According to r²SCAN+rVV10, for the best-conducting or the mean polarisation, InNbS2 (P-6m2) has a first plasmon energy Ep (best-conducting or mean polarisation) of 19.69 eV.
At the r²SCAN, for the best-conducting or the mean polarisation level, Sr2Tl2N (Pmmn) shows a first plasmon energy Ep (best-conducting or mean polarisation) of 6.14 eV.